Simulation summary

RPBE run on AgPd14CsBS2(001) slab (P1) finished: adsorption energy of H by RPBE = -0.01 eV
RPBE run on Rh6Mg5As6(111) slab (Im-3m) finished: adsorption energy of H by RPBE = -0.38 eV, adsorption energy of CH3 by RPBE = 0.38 eV, adsorption energy of H less that of CH3 by RPBE = -0.76 eV
RPBE run on Pd5Be4P (Cmmm), (010) surface finished: adsorption energy of H by RPBE = -0.11 eV, adsorption energy of S by RPBE = -0.38 eV, adsorption energy of H less that of S by RPBE = 0.27 eV
RPBE run on Ru15Sr8As16(001) slab (P-4m2), slab: large finished: adsorption energy of H by RPBE = 0.25 eV
RPBE run on Al2ZnRh2Li2Si(101) slab (P-4m2) finished: adsorption energy of H by RPBE = -0.07 eV
RPBE run on Ni2Si3 (P63/mmc), (0001) surface, slab: large finished: adsorption energy of H by RPBE = -0.24 eV, adsorption energy of CO by RPBE = -0.35 eV, adsorption energy of H less that of CO by RPBE = 0.10 eV
RPBE run on Au4Ta3Ti6C6(0001) slab (R-3m) finished: adsorption energy of H by RPBE = 0.44 eV
RPBE run on GaNiCoMn(112) slab (I-4m2) finished: adsorption energy of H by RPBE = -0.52 eV, adsorption energy of N by RPBE = -0.30 eV, adsorption energy of H less that of N by RPBE = -0.22 eV
RPBE run on Co7GeSi17(001) slab (P2_1/m), slab: large finished: adsorption energy of H by RPBE = -0.24 eV, adsorption energy of S by RPBE = -0.66 eV, adsorption energy of H less that of S by RPBE = 0.43 eV
RPBE run on TiScN2(10-14) slab (R-3m) finished: adsorption energy of H by RPBE = 0.57 eV, adsorption energy of OH by RPBE = -0.68 eV, adsorption energy of H less that of OH by RPBE = 1.25 eV
RPBE run on CuNi5Ge3(10-10) slab (P6_3/mcm), slab: large finished: adsorption energy of H by RPBE = -0.30 eV, adsorption energy of S by RPBE = -0.91 eV, adsorption energy of H less that of S by RPBE = 0.61 eV
RPBE run on AcKSiO4(210) slab (Pnma) finished: adsorption energy of H by RPBE = 1.03 eV